DFT results

Q: What does r2SCAN give for orthorhombic SrCuScTe3 (space group Cmcm)?
A: The shear modulus is 19 GPa and the Young's modulus is 49 GPa.

Q: What does r2SCAN give for orthorhombic Er2Ni2Al (space group Immm)?
A: The shear modulus is 41 GPa and the Young's modulus is 110 GPa.

Task: estimate the r2SCAN result for cubic Cu2HfIn (space group Fm-3m).
Answer: shear modulus 57 GPa and Young's modulus 150 GPa

Task: estimate the r2SCAN result for cubic Ti6Ga2O (space group Fm-3m).
Answer: shear modulus 60 GPa and Young's modulus 159 GPa

Q: What does r2SCAN give for CuBe2GaS4 (space group I-42m)?
A: The shear modulus is 52 GPa and the Young's modulus is 131 GPa.

Task: estimate the r2SCAN result for orthorhombic CoGe2 (space group Cmce).
Answer: shear modulus 77 GPa and Young's modulus 197 GPa

Task: estimate the r2SCAN result for cubic Ca6In2O (space group Fm-3m).
Answer: shear modulus 14 GPa and Young's modulus 37 GPa

Q: What does r2SCAN give for orthorhombic HfTaB2 (space group Amm2)?
A: The shear modulus is 197 GPa and the Young's modulus is 467 GPa.

Task: estimate the r2SCAN result for tetragonal TaAu (space group P4/mmm).
Answer: shear modulus 83 GPa and Young's modulus 221 GPa

Q: What does r2SCAN+rVV10 give for LiSi2N3 (space group Cmc21)?
A: The shear modulus is 132 GPa and the Young's modulus is 314 GPa.

Q: What does r2SCAN+rVV10 give for monoclinic ScTe3 (space group P21/m)?
A: The shear modulus is 15 GPa and the Young's modulus is 39 GPa.

Task: estimate the r2SCAN result for brannerite-type ZnV2O6.
Answer: shear modulus 37 GPa and Young's modulus 93 GPa

Task: estimate the r2SCAN result for rhombohedral InNbO3 (space group R-3).
Answer: shear modulus 18 GPa and Young's modulus 44 GPa

Q: What does r2SCAN give for Heusler Cu2HfAl?
A: The shear modulus is 59 GPa and the Young's modulus is 157 GPa.

Task: estimate the r2SCAN result for hexagonal BaAlGe (space group P-6m2).
Answer: shear modulus 38 GPa and Young's modulus 90 GPa

In the lab, Y (P63/mmc) shows a shear modulus of 25.8 GPa (hcp) and a Young's modulus of 63.6 GPa (hcp).
Q: What does r2SCAN give for α-Y?
A: The shear modulus is 28 GPa and the Young's modulus is 69 GPa.